Computed values

| crystal | symmetry | method | computed largest spacing between adjacent energy levels near the Fermi level [eV] | computed energy of the lowest unoccupied state relative to the highest occupied state [eV] |
|---|---|---|---|---|
| Si5GeN8 | Cc | PBE+D3(BJ) | 4.358 | 4.358 |